Simulation summary

SG4 gives Al₂Pt₂Lu (P4/nmm) (uniaxial strain ∥ [110]: +1%) a density of states N(E) averaged over approximately EF ± 0.2 eV of 0.454 states/eV per atom, a ΔE vs. the undeformed cell of 0.814 meV/atom and an applied uniaxial stress (σ > 0 for tension) of 1.530 GPa.
r2SCAN predicts that SrYMg4Pd2 (Amm2) has a density of states N(E) averaged over approximately EF ± 0.2 eV of 0.567 states/eV per atom.
vdW-DF-cx gives PtNbS₂Te₂ (P2/m) a density of states N(E) averaged over approximately EF ± 0.2 eV of 0.553 states/eV per atom.
HSE12s predicts that SnCo₅As₂ (Immm) has a density of states N(E) averaged over approximately EF ± 0.2 eV of 0.189 states/eV per atom, an electron spin polarization in an energy window around EF of 54.50 % and a maximum local spin moment of 2.488 μ_B.
r2SCAN gives Bi₃In₃Pd (I4mm) (remark: doubtful) a density of states N(E) averaged over approximately EF ± 0.2 eV of 0.447 states/eV per atom.
r2SCAN gives ordered Nb₃Al₀.₅Ga₀.₅ (Pm3̄) a density of states N(E) averaged over approximately EF ± 0.2 eV of 1.360 states/eV per atom.
r2SCAN+D3(BJ)-ATM predicts that AlCuPtSc (F4̄3m) has a density of states N(E) averaged over approximately EF ± 0.2 eV of 0.438 states/eV per atom and an avg. Fermi velocity vF of 5.919 10⁵ m/s.
PBEsol predicts that L10 IrTi (uniaxial strain ∥ [001]: -2.4%) has a density of states N(E) averaged over approximately EF ± 0.2 eV of 0.974 states/eV per atom, an avg. Fermi velocity vF of 4.211 10⁵ m/s and an applied uniaxial stress (σ > 0 for tension) of -4.842 GPa.